crystal; symmetry; case; method; remark; result
CuPtNb2; P4/mmm; -; DFT-LDA; -; density of states within about 0.2 eV of the Fermi energy 1.109 states/eV per atom
CuPb2O2Cl2; I4/mmm; -; LDA+U; -; density of states within about 0.2 eV of the Fermi energy 0.132 states/eV per atom
ReMoS4; -; atomically thin sheet; DFT (PBE); -; density of states within about 0.2 eV of the Fermi energy 0.483 states/eV per atom
SnCu3; P-6m2; with the lattice vectors of Au3Sn; DFT (PBEsol); -; density of states within about 0.2 eV of the Fermi energy 0.368 states/eV per atom
Cu2Te; Fm-3m; at 3 GPa; revTPSS; doubtful; density of states within about 0.2 eV of the Fermi energy 0.032 states/eV per atom
fcc indium; -; -; DFT (PBEsol); -; density of states within about 0.2 eV of the Fermi energy 0.481 states/eV per atom
MoTiN2; P63/mmc; biaxially strained by -2% in the (0001) plane; DFT (PBE); -; density of states within about 0.2 eV of the Fermi energy 0.570 states/eV per atom
Ag2O; P-3m1; on the lattice of Ti2O; DFT (r2SCAN); -; "density of states within about 0.2 eV of the Fermi energy 0.538 states/eV per atom; average Fermi velocity 4.407 10⁵ m/s"